Calculated properties

Calculations on monoclinic rubidium neodymium actinium oxide (Rb3NdAc2O6) in No. 12 with DFT-r2SCAN yield a cell volume per atom of 20.5 Å^3/atom. With r²SCAN+rVV10, we obtain for tetragonal barium strontium bromide (Ba4SrBr10) in No. 87 a cell volume per atom of 36.6 Å^3/atom. Calculations on monoclinic cesium strontium vanadium selenide (CsSrVSe4) in No. 11 with r²SCAN+rVV10 yield a cell volume per atom of 31.5 Å^3/atom. Calculations on orthorhombic rubidium samarium oxide (Rb5SmO4) in No. 59 with r²SCAN+rVV10 yield a cell volume per atom of 25.1 Å^3/atom.